Computed values

Rb$_2$InBr$_5$ (P4/mmm)
functional: DFT (PBEsol)
CBM effective mass: 0.43 m_e

RbMgBi (P4/nmm)
functional: DFT-LDA
remark: doubtful: the gap is so narrow that the bands may be inverted
CBM effective mass: 0.04 m_e